Formula	Case	Functional	Remark	Binding energy offset of the hafnium 4f7/2 photoemission peak from the substrate's own peak [eV]
clean (001)-oriented monoclinic HfO2 surface	surface Hf atom (bonded to 6 O; 0.7 Å below the adsorbate-free surface's top heavy atom) beside intact adsorbed Mo(CO)6, adsorbate coverage of 0.95 per nm²	HSE06 ΔSCF on r²SCAN+rVV10 geometries	its lab check passed, but had no case like this; the surface is metastable, as it has a lower form; a bond of the surface opens; less sure for a transition metal in a compound	-0.46